{"compound": "Ir4CuB3", "space_group": "Pmmm, no. 47", "method": "r²SCAN", "permittivity at 633 nm (ε1)": 5.7, "permittivity at 633 nm (ε2)": 15}